Calculated properties

Ru2Ni5Ge2Si2 [P3m1] by r2SCAN+SOC => average DOS within approximately ±0.4 eV of the Fermi level 0.556 states/eV per atom
hexagonal Sr₄Pd₅Zn₃ [P6̄m2, no. 187], neutral zinc vacancy (site 1 of 2), supercell of 36 atoms by PBEsol => average DOS within approximately ±0.4 eV of the Fermi level 0.368 states/eV per atom
orthorhombic CoGaGe [Pnma, no. 62], substitutional aluminum impurity at the cobalt site, 1/8 substitution by HISS => average DOS within approximately ±0.4 eV of the Fermi level 0.314 states/eV per atom
orthorhombic CaAg₂In₅ [Immm, no. 71], substitutional zinc impurity at the silver site, 1/6 substitution by r2SCAN+SOC => average DOS within approximately ±0.4 eV of the Fermi level 0.294 states/eV per atom
trigonal Zr₈Ge₂C₃N₃ [P3̄m1, no. 164], neutral germanium antisite on the nitrogen site (site 2 of 2), supercell of 48 atoms by r²SCAN => average DOS within approximately ±0.4 eV of the Fermi level 0.292 states/eV per atom
tetragonal ordered Ag₃In₀.₂₅Al₀.₇₅ [P4/mmm, no. 123] by HSE06 (remark: doubtful) => average DOS within approximately ±0.4 eV of the Fermi level 0.277 states/eV per atom
tetragonal LaAuZn₂Ge [I4mm, no. 107], substitutional platinum impurity at the gold site, 1/5 substitution by HSE06 => average DOS within approximately ±0.4 eV of the Fermi level 0.318 states/eV per atom
tetragonal CaMgIn [I4/mmm, no. 139], neutral hydrogen interstitial, supercell of 30 atoms by LDA => average DOS within approximately ±0.4 eV of the Fermi level 0.618 states/eV per atom
orthorhombic ordered BaIn₀.₅Ga₁.₅ [Fmmm, no. 69], neutral indium antisite on the gallium site (site 1 of 2), supercell of 24 atoms by optB88-vdW => average DOS within approximately ±0.4 eV of the Fermi level 0.634 states/eV per atom
orthorhombic MgScPt₄Si₂ [Amm2, no. 38] by r2SCAN+D3(BJ)-ATM => average DOS within approximately ±0.4 eV of the Fermi level 0.282 states/eV per atom
tetragonal TiFePt₂ [P4/mmm, no. 123] by r2SCAN-L (remark: doubtful) => average DOS within approximately ±0.4 eV of the Fermi level 0.519 states/eV per atom, spin polarisation near the Fermi level -72.41 %, maximum spin magnetic moment on a single atom 2.508 μ_B
rock-salt TiC [Fm-3m], Ca substituting for Ti, 1 in 16 by r²SCAN => average DOS within approximately ±0.4 eV of the Fermi level 0.216 states/eV per atom
tetragonal IrInO₄ [I4₁md, no. 109] by r²SCAN => average DOS within approximately ±0.4 eV of the Fermi level 0.537 states/eV per atom
L12 titanium trialuminide [Pm3̄m, no. 221], substitutional niobium impurity at the titanium site, 1/8 substitution by r2SCAN+D3(BJ)-ATM => average DOS within approximately ±0.4 eV of the Fermi level 0.514 states/eV per atom
Ti8Ge4AlSnPb2 [C2/m] by PBEsol => average DOS within approximately ±0.4 eV of the Fermi level 0.617 states/eV per atom
cubic TiIrCuAl [F4̄3m, no. 216] by r2SCAN+SOC => average DOS within approximately ±0.4 eV of the Fermi level 0.620 states/eV per atom